Calculations on aqueous-phase [Zr(C2H4NO2)2(OH)2(H2O)] (capped octahedral, singlet, ligand bound by 2 amine N and 2 carboxyl O; ligand, in any protonation state: glycinate) with B3LYP-D4/C-PCM with no outer waters yield a shortest bond length from Zr to the ligand's carboxyl O of 2.157 Å, a longest bond length from Zr to the ligand's carboxyl O of 2.195 Å, a bond length from Zr to the ligand's amine N of 2.393 Å, a shortest bond length from Zr to hydroxide of 2.017 Å, a longest bond length from Zr to hydroxide of 2.023 Å and a bond length from Zr to water of 2.365 Å.